First-principles data

r²SCAN + transition-state theory with a kT/h prefactor gives vacant O site near the boundary between non-crystalline HfO2 and non-crystalline InGaZn4O7 (6.7 Å into the amorphous InGaZn4O7 from interface 1, total charge +2, reaction: H in the O vacancy + H on a nearby anion → the vacancy + H2) (remark: one path at one site in one model; an end point may not be fully relaxed; may include a change elsewhere in the stack; not checked against measurements) a log10(k_rev/s⁻¹) with zero-point energy correction at 125 °C of 8.5 and a log10(k_rev/s⁻¹) with zero-point energy correction at 400 °C of 10.5.

HSE06+D3(BJ) + transition-state theory with a kT/h prefactor predicts that an O vacancy near the interface of amorphous HfO2 on monolayer MoS2 (3.1 Å into the amorphous HfO2 from interface 1, total charge +1, reaction: H in the O vacancy → the vacancy + H on a nearby anion) (remark: one path at one site in one model; the products have a lower arrangement; not checked against measurements) has a log10(k_rev/s⁻¹) with zero-point energy correction at 125 °C of 8.9 and a log10(k_rev/s⁻¹) with zero-point energy correction at 400 °C of 10.7.